DFT results

Crystal & Symmetry & Case & Theory & Bulk modulus B_0 [GPa] \\
\hline
Ti4Be3Si3 & P21/m & - & DFT (r2SCAN) & 140 \\
IrCdIn2 & Cmcm & - & DFT (r2SCAN) & 96 \\
Gd4W4Os11 & R-3m & - & DFT (r2SCAN) & 253 \\
Cd2ThSe4 & Cccm & - & r2SCAN+rVV10 & 65 \\
Sr2CdN2 & I4/mmm & spin polarisation off & DFT (r2SCAN) & 69 \\
GdBi2O4I & P4/mmm & - & DFT (r2SCAN) & 71 \\
DyPtCuGe2 & I-4m2 & - & DFT-PBE & 114 \\
CaLaIn4 & P63/mmc & - & DFT (r2SCAN) & 46 \\